Calculated properties

1. Pa2Pu3ZrN6 (space group C2/m): DFT-r2SCAN ρλ along the worst axis 34.7 ×10⁻¹⁶ Ω m², transport spin polarization -79 %
2. Na3SiTe3 (space group P2_1/c): r²SCAN+rVV10 electron density-of-states effective mass 1.1 m_e, N_c at 300 K 3e+19 per cm³, energy separation between the two lowest conduction bands 0.01 eV, m_h* 2.2 m_e, density of states effective mass of holes 4.5 m_e, hole effective density of states (Nv) at 300 K 2.4e+20 per cm³